DFT results

DFT (r2SCAN) predicts that HgSc₄Zr (space group P4/mmm) has a volume of 23.5 Å³/atom. DFT (PBEsol) gives CuS₂Y (space group P2/m) a hole mass (harmonic mean over directions) of 0.446 m_e, a shear modulus (Hill average) of 37.27 GPa, a Young's modulus (Hill average) of 95.83 GPa, a Poisson's ratio (Hill average) of 0.286 and a longitudinal speed of sound in a polycrystal of 5.208 km/s. PET-OMat-S (machine-learned potential) predicts that Ir₆WZr (space group P6̄m2) has a lowest optical phonon at the zone centre (negative if imaginary) of 90.35 cm⁻¹. DFT (PBEsol) predicts that AgGeLiO₃ (space group P2₁2₁2₁) has a computed band gap of 0.90 eV. HISS gives Cu₄RhW (space group F4̄3m) a computed band gap of 0.00 eV. DFT (r2SCAN) predicts that Mg₂PbSb₄Si (space group I4̄) (under biaxial strain of +1.6% in the (001) plane) has a lowest optical phonon at the zone centre (negative if imaginary) of 44.29 cm⁻¹. hybrid DFT (HSE06) predicts that potassium hexaiodotellurate(IV) (space group Fm3̄m) has an energy of formation of -0.87 eV/atom. r2SCAN+D3(BJ)-ATM gives ClCsF₂ (space group Pnnm) a mean electronic relative permittivity of 2.212 and a long-wavelength refractive index (mean over directions) of 1.487. MGGAC gives MoSi₂V (space group Pmm2) (using the TiMoSi₂ cell parameters) a density of states within about 0.2 eV of the Fermi level of 0.690 states/eV per atom and a mean Fermi velocity of 4.392 10⁵ m/s. AFQMC predicts that Ag₂Se₂Sr (space group P3̄m1) has a cohesive energy of 3.489 eV/atom. mBEEF predicts that Al₄CdN₄Te (space group R3m) has a volume of 14.5 Å³/atom. r2SCAN+D3(BJ) gives PtSe₃TaTe (space group Cm) a lattice constant a of 14.01 Å, a lattice constant b of 3.639 Å, a lattice constant c of 6.154 Å, a density of 8.708 g/cm³, a mean distance to the nearest neighbour of 2.543 Å and a β of the conventional cell of 115.8 °.